DFT results

(111)-oriented K$_2$Ga$_6$Sn$_7$Sb$_4$ surface (F$\bar{4}$3m, cubic) | r2SCAN+rVV10 | surface energy 0.59 J/m²
(10$\bar{1}$)-oriented Ba$_{24}$HgHf$_5$O$_{36}$ surface (P$\bar{1}$, triclinic) | DFT (r2SCAN) (remark: may be polar) | surface energy 0.75 J/m²
(110)-oriented Ni$_{13}$Pt$_{11}$ surface (I4/mmm, tetragonal) | DFT (r2SCAN) | surface energy 2.27 J/m²
(110)-oriented Cd$_{15}$SnGe$_8$Si$_8$P$_{32}$ surface (P$\bar{4}$, tetragonal) | DFT (r2SCAN) | surface energy 0.72 J/m²
(100)-oriented Ga$_4$BN$_5$ surface (P$\bar{4}$m2, tetragonal) | DFT (r2SCAN) | surface energy 1.66 J/m²
(130)-oriented Mo$_3$C$_2$ surface (Cmcm, orthorhombic) | DFT (r2SCAN) | surface energy 2.08 J/m²
(2$\bar{1}$$\bar{1}$3)-oriented PbGe$_{51}$ surface (R3, rhombohedral) | DFT (r2SCAN) (remark: may be polar) | surface energy 1.14 J/m²
CsCd2F5·2H2O (Immm), (114) surface | r2SCAN+rVV10 (remark: perhaps lowered by a distortion) | surface energy 0.49 J/m²